DFT results

reaction of CH3C(O)OOH with Ge(OH)(GeH3)(SiH3)2 in water to give CH3COOH and Ge(OH)(GeH3)(SiH3)(OSiH3), 1 M undissociated species in pure water, implicit solvent only by r2SCAN-D4/SMD//B3LYP-D4 (remark: checked against only a few measurements) -> ΔG of reaction (25 °C) -427.4 kJ mol⁻¹
gaseous NbI3⁻, quartet, anion of: niobium triiodide by r2SCAN-D4//ωB97X-D3(BJ) (remark: the doublet is spin-contaminated, so the true gap may differ much) -> ΔE_elec (doublet − quartet) 0.51 eV
orthorhombic Al3Ni [Pnma], missing Ni atom by r2SCAN + dilute-defect thermodynamics (remark: this method missed its lab check on diffusion in compounds) -> apparent activation energy of defect formation at 300 °C in the perfectly stoichiometric compound 1.12 eV, effective defect formation energy E_f,eff from the local Arrhenius slope of concentration at 300 °C, off-stoichiometric with 0.2 at.% excess Al 0.00 eV, effective defect formation energy E_f,eff from the local Arrhenius slope of concentration at 300 °C, off-stoichiometric with 0.2 at.% excess Ni 1.96 eV
one lithium atom on an unsupported 1T-SnS2 monolayer with two sulfur vacancies, one on each side, at the closest possible distance by rev-vdW-DF2 on r2SCAN+rVV10 geometries (remark: not checked against measurements) -> cross-layer diffusion barrier starting at the landing site 1.35 eV
cubic TiN [Fm-3m], Zn diffusion via vacancies, substitutional on the N site, paired with V_N by optB86b-vdW on r2SCAN geometries (remark: the same calculation in r2SCAN missed its lab check) -> extrinsic diffusion activation energy (fixed vacancy concentration) 2.78 eV
corundum (Al2O3), Bi at the Al position, energetically preferred configuration in each charge state by r²SCAN (remark: not checked against measurements) -> (+/0) defect level above the top of the valence band 2.06 eV, pressure coefficient of the energy separation from the VBM up to the (+1/0) level 12 meV/GPa, pressure derivative of the (+1/0) level depth below the conduction-band minimum 38 meV/GPa
tetragonal W2B [I4/mcm], r²SCAN geometry by HSE (remark: the lattice has imaginary phonons at 295 K in one or more functionals) -> mean Fermi velocity vF 7.41 ×10⁵ m/s
non-crystalline SiO2 with 4.1 surface OH groups per square nanometer, reaction ethanedithiol → C2H5S2* + H* (by S-H scission, opening one of the surface's Si-O bonds; ethanedithiol = 1,2-ethanedithiol), at a gas pressure of 10 Pa, in a 1.45 nm² simulation cell by transition-state theory on optB88-vdW//r2SCAN+rVV10 (remark: r2SCAN+rVV10 missed its lab check on sticking probabilities; one patch of a glass that a learned potential made; the slab has a lower form) -> Arrhenius activation energy for reaction from the adsorbed state (250 °C) 1.48 eV, decadic logarithm of the rate coefficient in s⁻¹ for reaction out of the adsorbed state at 250 °C -2.7, log10 of the reverse rate constant in s⁻¹ at 250 °C 4.3, log10 of the gross forward rate per site in s⁻¹ at 250 °C, not corrected for the reverse reaction -5.5
SiH3SiH2(a) → SiH3(a) + SiH2(a), CoSi2(110), Co/Si termination by optB88-vdW//rev-vdW-DF2 (remark: not checked against measurements; a bond is so stretched that an adsorbate may be little more than its pieces) -> energy change of the surface reaction, each species adsorbed on its own -0.02 eV
an isolated pair of neutral Si and Cs atoms, lowest electronic state found, classical scattering by the repulsive part of the potential, Si striking Cs at rest, by laboratory energy by scalar-relativistic r2SCAN (remark: not checked against measurements) -> nuclear stopping cross section at 121 eV 164 eV Å², nuclear stopping cross section at 363 eV 277 eV Å², nuclear stopping cross section at 1211 eV 452 eV Å², nuclear stopping cross section at 3634 eV 637 eV Å²
amorphous InGaZnO4, O atom (bonded to 2 In and 1 Ga; 3.07 Å from the defect) at an O vacancy holding one H (charge -1; as H on metal; the missing O was bonded to 3 In and 1 Ga; nearest metals Ga at 1.5 Å, Zn at 1.9 Å, Ga at 2.2 Å, Zn at 3.2 Å and Ga at 3.3 Å) by LAK on r2SCAN geometries (remark: such values missed their lab check; a learned potential made the glass; metals trap two of the electrons, and in HSE06 such forms are almost never as stable as charge +1) -> NQCC C_Q for ¹⁷O -5.10 MHz
m-Hf0.5Zr0.5O2 (111) slab in vacuum (P21/c, 5 cation layers), alternating Hf and Zr planes, 2 O replaced by NH per 49 Å² cell on each surface by r2SCAN+rVV10 (remark: not checked against measurements) -> vertical distance from cation layer 1 to cation layer 2, counted from the surface and averaged over the upper and lower faces 2.784 Å, vertical distance from cation layer 2 to cation layer 3, counted from the surface and averaged over the upper and lower faces 2.825 Å
gaseous MoF5(SMe)⁻, doublet, anion of: pentafluoro(methanethiolato)molybdenum by ωB97X-D3(BJ) -> stockholder (Hirshfeld) charge on Mo 0.81 e, least positive Hirshfeld charge at a single F center -0.35 e, highest Hirshfeld charge on any F atom -0.29 e, Hirshfeld charge on the methanethiolato ligand -0.28 e, spin population (Hirshfeld) of the molybdenum atom 0.81, lowest Hirshfeld spin population on a single F atom 0.03
gaseous ReO(NH2), name: amidooxorhenium by B2GP-PLYP-D3(BJ)//ωB97X-D3(BJ) (remark: not checked against measurements; a ground state's spin is unsure) -> electron affinity (adiabatic) 1.44 eV, vertical detachment energy (VDE) of the anion 1.64 eV
the gas-phase ion-pair formation e⁻ + HNO3 → HONO⁺ + O⁻ + e⁻, parent molecule: nitric acid by B2GP-PLYP-D3(BJ)//ωB97X-D3(BJ) (remark: not checked against measurements) -> thermodynamic energy threshold E_thr at 0 K 12.51 eV
rutile SnO2 [P42/mnm], Al on Sn's site, charge 0, spin 1/2, about C2v symmetry, nucleus: Al with 6 O at 1.85 to 2.12 Å, part of the defect, 2.12 Å from the atom with the most spin by r2SCAN on HSE06 geometries (remark: the isotropic part lacks core polarization) -> a_iso(²⁷Al) -13.0 MHz, b(²⁷Al) = (A∥ − A_iso)/2 0.54 MHz
beryllium- and silicon-codoped wurtzite AlN, with 8.33% and 8.33% of cation sites occupied, respectively, fully relaxed, single Al40Be4Si4N48 SQS by r2SCAN+rVV10 -> mean Bader charge on Al atoms 2.50 e, mean Bader charge on Be atoms 1.73 e, mean Bader charge on Si atoms 3.15 e, mean Bader charge on N atoms -2.49 e
Al[iPrNC(CH3)NiPr]I2 on the (110) face of CoAl exposing both Al and Co atoms, iPr-amd: N,N'-diisopropylacetamidinate by rev-vdW-DF2 (remark: an adsorbate has partly split) -> longest Al-N bond length in the adsorbate 1.94 Å, longest C-N bond length in the adsorbate 1.46 Å, longest Al-I bond length in the adsorbate 3.10 Å
vapor-phase ligand metathesis of SnCl4 with SiH2Cl2 giving SnHCl3 and SiHCl3 by transition-state theory with Eckart tunneling on PBE0-D3(BJ)//ωB97X-D3(BJ) (remark: not checked against measurements) -> log10 of the high-pressure-limit rate constant (cm³ molecule⁻¹ s⁻¹) at 100 °C -31.2, log10 of the high-pressure-limit rate constant (cm³ molecule⁻¹ s⁻¹) at 200 °C -27.7, log10 of the high-pressure-limit rate constant (cm³ molecule⁻¹ s⁻¹) at 300 °C -25.5, log10 of the high-pressure-limit rate constant (cm³ molecule⁻¹ s⁻¹) at 400 °C -23.9
silicon-doped Hf0.5Zr0.5O2 in the polar Pca2_1 phase, Si on 6.25% of cation sites, σ = 0, Hf15Zr15Si2O64 SQS (one configuration), monodomain, direction 1 = longest axis, direction 3 = +P defined from the fluorite structure by r²SCAN (remark: not checked against measurements) -> 33 component of the piezoelectric stress tensor e -1.98 C/m², 31 component of the piezoelectric stress tensor e -2.67 C/m², 32 component of the piezoelectric stress tensor e -1.71 C/m², 15 component of the piezoelectric stress tensor e -0.55 C/m², 24 component of the piezoelectric stress tensor e 0.57 C/m²
gas-phase dissociative electron attachment e⁻ + Ge(OH)(OtBu) → Ge(OH) + OtBu⁻ by B2GP-PLYP-D3(BJ)//ωB97X-D3(BJ) (remark: not checked against measurements) -> thermodynamic energy threshold E_thr at 0 K 2.31 eV
beta-Si3N4 [P63/m], C on Si's site next to Hf on Si's site, charge -1, C1 but nearly Cs symmetry, local vibrational mode: the only one, mainly a stretch of N-C by PBEsol at r2SCAN's lattice -> harmonic frequency ω 1279 1/cm
dimerized Ge(100) (2×1) fully covered by OH/H pairs, one per dimer, with the OH groups in line along one side of the row, C atom (in C6H18HfN3; bonded to 3 H and N; one of 6 alike) of the adsorbed product of the step O-H* + Hf(NMe2)4 → O-Hf(NMe2)3* + HNMe2, adsorption density 0.78 nm⁻² by r2SCAN ΔSCF on r2SCAN+rVV10 geometries (remark: not checked against measurements; the product may have lower forms) -> C 1s CLS vs. the C site with one N and 3 H as bonded neighbours in gas-phase TDMAHf -0.72 eV, initial-state C 1s binding energy shift (vs. C bound to 3 H and N in gaseous TDMAH) 0.37 eV, final-state contribution to the C 1s binding energy shift relative to C bonded to 3 H and N in gas-phase Hf(NMe2)4 -1.09 eV
W at the Σ11 (113)[1-10] symmetric tilt grain boundary in bcc Mo, solute coverage of one atom per 0.99 nm² by r²SCAN (remark: only its sign was checked against measurements) -> Rice-Wang change in work of separation per solute atom, solute at its most stable site on either fracture surface (negative if embrittling) -0.02 eV, change in work of separation per unit area (solute at its most stable site on either fracture surface) 0.00 J/m²
asymmetric 35.4° grain boundary (1 -4 1)/(-11 -4 5) (Σ27) in CsCl-type OsAl by r2SCAN + Landauer transport (remark: this method missed its lab check on pure metals' clean boundaries) -> specific resistance 1.84 fΩ m², mean electron reflection probability for incidence from the (1 -4 1) grain 70.6 %, mean electron reflection probability for incidence from the (-11 -4 5) grain 71.4 %, conductance per area from the Landauer formula 0.3851 ×10¹⁵ S/m²
Si_Al substitutional defect at the NiAl(110)/Ru(0001) coincidence-lattice interface, one solute atom per 0.93 nm², with Ru strained -0.2% and -2.2% to fit a 8:15 surface-cell match at 30° rotation by GGA-PBEsol (remark: the same calculation in r2SCAN missed its lab check; an idealized interface, with no sites tried inside the Ru; the conductor would break within itself first) -> Rice-Wang change in work of separation per solute atom, solute on the NiAl fracture surface (negative if embrittling) -0.01 eV
amorphous In-Ga-Zn oxide (In:Ga:Zn = 10:1:1), O atom (bonded to 4 In at 2.12 to 2.30 Å) (the higher in coupling of 2 such), defect-free, quenched sample 4 by r2SCAN with semicore states (remark: such values missed their lab check; a learned potential made the glass; the sign means little, as η is near 1) -> NQCC C_Q for ¹⁷O 2.41 MHz
wurtzite Al0.83Sc0.17N doped with 4.17% Y on the cation sites, fully relaxed, single Al38Sc8Y2N48 SQS by HSE06 on r2SCAN+rVV10 geometries (remark: this method missed its lab check) -> calculated electronic band gap (counting any defect levels) 4.95 eV
rutile TiO2 with 1 Sc for Ti and 1 P for Ti in 8 formula units, lowest arrangement found, stress-free, space group Cm by HSE06 on r2SCAN+rVV10 geometries (remark: not checked against measurements) -> calculated electronic band gap 3.65 eV
CH2CCC* + O* -> CHCCC* + OH* on Ru (0001) by optB88-vdW//rev-vdW-DF2 (remark: not checked against measurements) -> energy change of the surface reaction, each species adsorbed on its own 0.67 eV
adsorbed-state dissociation Ni(CH3CH(CH2)NC(CH3)NCH(CH3)CH3)* → Ni* + CH3CH(CH2)NC(CH3)NCH(CH3)CH3* on NiAl(110) terminated by both Al and Ni by rev-vdW-DF2 (remark: this method puts whole depositions too far uphill) -> energy change of the surface reaction, each species adsorbed on its own 0.20 eV
cubic Rh [Fm-3m], (110) biaxial tension, equal in-plane strains, zero out-of-plane normal stress by r²SCAN (remark: run without spin, though a magnetic state lies lower at the highest stress) -> average in-plane true stress at 0.8% biaxial strain 4.50 GPa, average in-plane true stress at 2% biaxial strain 10.7 GPa, average in-plane true stress at 4% biaxial strain 19.3 GPa, average in-plane true stress at 6% biaxial strain 26.0 GPa, average in-plane true stress at 8% biaxial strain 31.0 GPa